Simulation summary

Li4Ca3Si2N6 [C2/m], neutral N interstitial, 30-site supercell by PBEsol => net μ_spin per cell 1 μB, maximum local spin moment 0.212 μB